Computed values

Crystal	Space group	Case	Theory	Remark	Result
trigonal Cs3F2Br	P-3m1, no. 164	biaxial ε_∥ = -1.5%, (10-10) plane	DFT-r2SCAN	-	static dielectric constant 7
rhombohedral LiRhSe2 (lithium rhodium selenide)	R3m, no. 160	-	DFT-HSE06	-	volume 20 Å³/atom
orthorhombic RbNa2H3 (rubidium sodium hydride)	Immm, no. 71	ε_[001] = -0.75%, uniaxial	rSCAN	-	energy relative to the unstrained cell 0.167 meV/atom; uniaxial stress, positive in tension -0.246 GPa
tetragonal InAl2PAs2	I-4m2, no. 119	ε_[110] = -2%, uniaxial	PET-MAD-S 1.6 (machine-learned potential)	-	volume 24 Å³/atom
rhombohedral YCrF6 (yttrium chromium fluoride)	R-3, no. 148	biaxial ε_∥ = -3%, (0001) plane	PBEsol+DMFT	-	calculated band gap 4.5 eV
orthorhombic Nb5Ge (niobium germanide)	Cmmm, no. 65	-	DFT-HSE06	-	calculated band gap 0.0 eV
Hf4Fe	I4/m	at 6 GPa	DFT-HSE06	-	density of states within about 0.2 eV of the Fermi level 0.779 states/eV per atom; largest spin moment on one atom 1.667 μB
tetragonal AgCu4 intermetallic	I4/m, no. 87	-	r2SCAN+SOC	-	density of states within about 0.2 eV of the Fermi level 0.282 states/eV per atom
orthorhombic HfNb3Sn2 intermetallic	Amm2, no. 38	-	optB88-vdW	-	density of states within about 0.2 eV of the Fermi level 0.706 states/eV per atom
Ba3NP	P63/mmc	-	HISS	-	volume 29 Å³/atom
orthorhombic La4SeS3F4	Fmm2, no. 42	-	DFT-HSE06	doubtful: it includes the strain energy of another functional's geometry	energy of mixing from LaSF and LaSeF in the P-6m2 structure 4.970 meV/atom
Ba3Zn2Sb4	C2/m	-	DFT-r2SCAN	-	formation energy -0.9 eV/atom
trigonal KRb3SeSO6	P3m1, no. 156	-	r2SCAN+D3(BJ)	doubtful	hole mass (harmonic mean over directions) 6.103 m_e
rhombohedral CoCu3 intermetallic	R-3m, no. 166	-	PET-OMat-S (machine-learned potential)	-	shear modulus (Hill average) 58.68 GPa; Young's modulus (Hill average) 156.1 GPa; elastic constant C11 261.7 GPa; elastic constant C12 119.3 GPa; elastic constant C13 87.99 GPa; elastic constant C33 265.0 GPa
cubic Sr2TiAlO6 (strontium titanium aluminum oxide)	Fm-3m, no. 225	-	OFR2	-	volume 11 Å³/atom
tetragonal MgAl2Se4 (magnesium aluminum selenide)	I-42m, no. 121	-	DFT-r2SCAN	-	volume 25 Å³/atom
orthorhombic AlGa2NAs2	Imm2, no. 44	ε_[100] = +0.75%, uniaxial	r2SCAN+D3(BJ)-ATM	-	volume 18 Å³/atom
MgBe2ZnS4	P-42m	+2% biaxial strain in the (001) plane	G0W0+BSE	-	refractive index at 589 nm with excitons 2.330
CaPtCu4	P-6m2	-	DFT-r2SCAN	-	phonon-limited resistivity at 300 K 9 μΩ cm
tetragonal MgGaP (magnesium gallium phosphide)	P4/nmm, no. 129	-	r2SCAN+rVV10	-	formation energy -0.4 eV/atom
trigonal SrBiAsO6	P312, no. 149	-	DFT-PBEsol	without LO-TO splitting	highest zone-center phonon frequency 638 cm-1
monoclinic Li2CdSnS3Se	Cm, no. 8	-	DFT-PBEsol	doubtful	hole mass (harmonic mean over directions) 0.537 m_e
monoclinic K2InBr5 (potassium indium bromide)	C2, no. 5	-	DFT-r2SCAN	without LO-TO splitting	highest zone-center phonon frequency 214 cm-1
orthorhombic SiSn	Imm2, no. 44	ε_[001] = -3%, uniaxial	SCAN+rVV10	-	energy relative to the unstrained cell 5.993 meV/atom; uniaxial stress, positive in tension -2.369 GPa